Calculated properties

Q: What does TASK give for an O vacancy with added H near the interface of monoclinic HfO2(001) on amorphous SiO2 (2.0 Å into the amorphous SiO2 from interface 1) (remark: one site in one model; the passivant doesn't stay bonded at the defect; includes a wider rearrangement of the stack; the same calculation in HSE06 missed its lab check)?
A: The (+3/+1) charge transition level above the VBM of monoclinic HfO₂ is 1.95 eV.